Li4Hf2Se5S (space group Pm, #6) | DFT (PBEsol) | volume 19.6 Å^3/atom
Ta2Ir5RuGe4 (space group I4/mmm, #139), +2.4% biaxial strain in the (001) plane | PET-MAD-S 1.6 (machine-learned potential) | volume 15.0 Å^3/atom
PdPtB (space group Fdd2) | DFT (r2SCAN) | E_f -0.32 eV per atom
CrPb2 (space group P6222, #180) | AM05 | net magnetization 1.43 μB/atom